DFT results

Task: estimate the DFT-PBEsol result for a neutral In vacancy (VIn) (next to 1 Co and 8 In) in CoIn8 (P31m) (27-site supercell).
Answer: electronic density of states near the Fermi level (within about 0.4 eV) 0.561 states/eV per atom

Task: estimate the DFT-HSE06 result for Zr4AuIn3 (P4/mmm).
Answer: electronic density of states near the Fermi level (within about 0.4 eV) 0.505 states/eV per atom

Task: estimate the DFT-PBEsol result for Zn substituting for Mg in MgNi2Cu3 (P6/mmm) (1 in 6).
Answer: electronic density of states near the Fermi level (within about 0.4 eV) 0.682 states/eV per atom

Q: What does DFT-r2SCAN give for Ag4InSnSb2 (Pmm2)?
A: The electronic density of states near the Fermi level (within about 0.4 eV) is 0.358 states/eV per atom.

Task: estimate the DFT-PBEsol result for a neutral Cr-on-Nb antisite defect (CrNb) in Nb2Cr3Si (P6_3/mmc) (36-site supercell).
Answer: electronic density of states near the Fermi level (within about 0.4 eV) 0.665 states/eV per atom

Q: What does DFT-PBEsol give for a Ga dopant on a Sn site (GaSn) (site 2 of 4) in Sn4GeSi7 (P1) (site fraction 1/12)?
A: The electronic density of states near the Fermi level (within about 0.4 eV) is 0.082 states/eV per atom.

Task: estimate the DFT-r2SCAN result for a Cd dopant on a Zn site (CdZn) in Y2ZnAl (Amm2) (site fraction 1/6).
Answer: electronic density of states near the Fermi level (within about 0.4 eV) 0.876 states/eV per atom

Task: estimate the MS1 result for a Zr dopant on a vanadium site (Zr_V) in VSiSb (P4/nmm) (site fraction 1/8).
Answer: electronic density of states near the Fermi level (within about 0.4 eV) 0.297 states/eV per atom

Task: estimate the vdW-DF2 result for a neutral Al-on-Zn antisite defect (AlZn) in TiCu4ZnAl2 (P4/mmm) (32-site supercell).
Answer: electronic density of states near the Fermi level (within about 0.4 eV) 0.398 states/eV per atom

Task: estimate the DFT-HSE06 result for Nb3Mo3CuAl (R3).
Answer: electronic density of states near the Fermi level (within about 0.4 eV) 0.784 states/eV per atom

Task: estimate the optB88-vdW result for Cr3Co (Pm-3n).
Answer: electronic density of states near the Fermi level (within about 0.4 eV) 1.403 states/eV per atom, spin polarization P close to the Fermi level -2.21 % and max. atomic spin moment ms 0.663 μ_B

Task: estimate the DFT (LDA) result for Ni4Cu (C2/m).
Answer: electronic density of states near the Fermi level (within about 0.4 eV) 1.481 states/eV per atom, spin polarization P close to the Fermi level -52.39 % and max. atomic spin moment ms 0.564 μ_B

Task: estimate the OFR2 result for a neutral Mg-on-Si antisite defect (MgSi) in Mg3Y3CuSi2 (P-62m) (27-site supercell).
Answer: electronic density of states near the Fermi level (within about 0.4 eV) 0.441 states/eV per atom

Task: estimate the r²SCAN+rVV10 result for a neutral Y interstitial (Y_i) in YZnGa2 (P4/mmm) (32-site supercell).
Answer: electronic density of states near the Fermi level (within about 0.4 eV) 0.408 states/eV per atom

Q: What does r²SCAN+SOC give for a S dopant on a P site (SP) (9-fold site) in YbRh6P4 (P3) (site fraction 1/12)?
A: The electronic density of states near the Fermi level (within about 0.4 eV) is 1.317 states/eV per atom.

Q: What does DFT-PBEsol give for La2Pd2Bi (P4/mbm)?
A: The electronic density of states near the Fermi level (within about 0.4 eV) is 0.603 states/eV per atom.